Simulation summary

We ran HSE06 on r2SCAN geometries on an In atom (bonded to 6 O at 2.13 to 2.37 Å) in a-InGaZnO (In:Ga:Zn = 5:1:3) (quenched, defect-free, sample ID 1) (remark: such values missed their lab check, which had only other elements; a learned potential made the glass) and found that its quadrupole coupling C_Q of ¹¹⁵In is 196 MHz.